Calculated properties

1. Sc2Pd8Te (No. 123), Y substituting for Sc, 1-in-6 replacement: r2SCAN+SOC (remark: doubtful: it includes the strain energy of another functional's geometry) substitution energy E_sub 0.08 eV
2. Y2RhSi2 (No. 12), Pt substituting for Rh, 1-in-6 replacement: r2SCAN-L (remark: doubtful: it includes the strain energy of another functional's geometry) substitution energy E_sub -0.33 eV
3. CuBi, In substituting for Bi (11-fold site) in a sheet, 1-in-16 replacement: vdW-DF3-opt1 (remark: doubtful: it includes the strain energy of another functional's geometry) substitution energy E_sub 0.12 eV
4. CuF3, O substituting for F in a sheet, 1-in-24 replacement: HSE06 substitution energy E_sub 2.79 eV
5. Ta3Si5C8 (No. 6), B substituting for Si (site 3 of 5), 1-in-10 replacement: PET-MAD-S 1.6 (machine-learned potential) substitution energy E_sub 1.09 eV
6. Ca8Bi5S (No. 82), In substituting for Bi (site 1 of 2), 1-in-10 replacement: LDA substitution energy E_sub 1.56 eV
7. NbNi2Al (No. 194), Zn substituting for Al, 1-in-8 replacement: PBEsol substitution energy E_sub 0.91 eV
8. NbIr (P4/mmm), Pd substituting for Ir, 1 in 16: PBEsol substitution energy E_sub 0.30 eV
9. Ge3Si3C4 (Imm2), In substituting for Ge (site 1 of 3), 1 in 15: rMS-RPBEl (remark: doubtful: it includes the strain energy of another functional's geometry) substitution energy E_sub 0.64 eV
10. CdHgS2 (No. 160), Cu substituting for Hg, 1-in-7 replacement: optB88-vdW substitution energy E_sub 0.76 eV
11. SrRu2GeAs (I4mm), Fe substituting for Ru, 1 in 10: PBEsol substitution energy E_sub 0.48 eV
12. Sr2ZnO3 (Pnma), P substituting for O (site 1 of 3), 1 in 24: r²SCAN substitution energy E_sub 4.97 eV